First-principles data

Task: estimate the r2SCAN result for MoCr7 (01-12) [R-3m].
Answer: work function Φ 4.66 eV

Task: estimate the r2SCAN+rVV10 result for the (102) surface of TaMo2 [I4/mmm].
Answer: work function Φ 4.41 eV

Task: estimate the r2SCAN+rVV10 result for NdDy3 (20-21) [P6_3/mmc].
Answer: work function Φ 3.17 eV

Q: What does r2SCAN give for Ti2CuSi2 (221) [P4/mbm]?
A: The work function Φ is 4.39 eV.

Q: What does rev-vdW-DF2 give for Ta3Te2 (001) [I4/mmm]?
A: The work function Φ is 3.95 eV.

Task: estimate the r2SCAN result for the (130) surface of Hf4InN2 [Cmcm].
Answer: work function Φ 3.85 eV

Task: estimate the r2SCAN result for the (105) surface of CePd2Ge2 [I4/mmm].
Answer: work function Φ 3.56 eV

Task: estimate the r2SCAN result for Co2RuSn (110) [Fm-3m].
Answer: work function Φ 4.77 eV

Q: What does r2SCAN give for V6CoPd (201) [Pm-3]?
A: The work function Φ is 4.09 eV.

Task: estimate the r2SCAN result for GdFeNi4 (100) [Cmmm].
Answer: work function Φ 3.87 eV

Task: estimate the r2SCAN+rVV10 result for Sm3Au3Bi4 (110) [I-43d].
Answer: work function Φ 4.25 eV

Q: What does r2SCAN+rVV10 give for the (21-31) surface of LiGa5 [P6/mmm]?
A: The work function Φ is 4.28 eV.

Q: What does r2SCAN give for GdMg2Au (041) [Cmcm]?
A: The work function Φ is 3.22 eV.

Q: What does r2SCAN give for A15 Mo3Al (111) [Pm-3n]?
A: The work function Φ is 4.10 eV.

Q: What does r2SCAN give for the (100) surface of Fe5Ga3Ge2 [P21]?
A: The work function Φ is 4.29 eV.

Task: estimate the r2SCAN result for Zr2NiAs (100) [P2_1/m] (without spin polarization).
Answer: work function Φ 4.07 eV

Q: What does r2SCAN+rVV10 give for the (110) surface plane of Hf2N (dihafnium nitride) [P4_2/mnm]?
A: The work function Φ is 3.66 eV.

Q: What does r2SCAN give for Tb6CoBi2 (10-10) [P-62m]?
A: The work function Φ is 3.09 eV.

Q: What does r2SCAN give for NiAu (001) [P4/nmm]?
A: The work function Φ is 4.94 eV.

When WSi2 (I4/mmm) is measured, the work function is 4.7 eV (300 K).
Task: estimate the PBEsol result for the (101) surface of tetragonal WSi2 [I4/mmm].
Answer: work function Φ 5.08 eV

Q: What does r2SCAN+rVV10 give for Zr2TaGe2 (211) [P4/mbm]?
A: The work function Φ is 4.08 eV.

Task: estimate the r2SCAN result for MnPd4Al3 (01-15) [R-3m].
Answer: work function Φ 4.41 eV

Q: What does r2SCAN give for Ca3Ag3In8 (100) [Immm]?
A: The work function Φ is 3.92 eV.

Q: What does r2SCAN+rVV10 give for NiAuBi2 (10-10) [P-3m1] (without spin polarization)?
A: The work function Φ is 4.27 eV.